Computed values

formula & symmetry & system & functional & result \\
\hline
hexagonal CrFeO$_{5}$Zn$_{2}$ & P6$_{3}$/mmc & - & PBE+U & magnetic moment 0.9 μ_B/atom \\
rhombohedral Ge$_{7}$Si$_{6}$Sn & R3m & uniaxially strained by +2% along [0001] & PBEsol & cell parameter a 3.953 Å; unit cell dimension c 69.68 Å; density 4.202 g/cc; average nearest-neighbor distance ⟨d$_{NN}$⟩ 2.429 Å; minimum distance from Ge to its nearest neighbors 2.403 Å; longest Ge bond length in the first coordination shell 2.671 Å \\
trigonal Al$_{2}$O$_{6}$ScY & P$\bar{3}$m1 & under 10 GPa & MACE-MPA-0 (machine-learned potential) & V/N 11 Å³ per atom \\
cubic AsBa$_{2}$S$_{6}$Sb & Fm$\bar{3}$m & - & LDA & DOS near E$_{F}$ (about ±0.2 eV) 0.451 states/eV per atom \\